TlNa2CuO2 in I4mm / LDA+U / calculated bandgap 0.24 eV
ZrO2 in P42/nmc / MN15 / calculated bandgap 7.51 eV [experimental value: band gap 5.78 eV (tetragonal, direct)]